DFT results

Q: What does r2SCAN give for AlB2 (aluminum diboride) (space group P6/mmm) (uniaxially strained by +0.5% along [0001])?
A: The atomic volume is 8.5 A^3/atom.

Task: estimate the HSE06 result for FeInMn2 (space group P4/mmm) (remark: doubtful: this method may have relaxed the cell to another structure than the given one).
Answer: B0 82 GPa

Task: estimate the PBEsol result for AlB2PAs2 (space group Imm2) (remark: without LO-TO splitting).
Answer: ω_max(Γ) 711 cm^-1

Task: estimate the HSE12s result for Nb2O8PbSr (space group C2/m).
Answer: calculated Eg (direct) 4.962 eV, isotropic shear modulus μ (Hill approximation) 26.91 GPa, Young's modulus (Voigt–Reuss–Hill average) 68.54 GPa, isotropic Poisson ratio (VRH) 0.273, polycrystalline longitudinal sound velocity 4.178 km s⁻¹ and vt (polycrystal) 2.333 km s⁻¹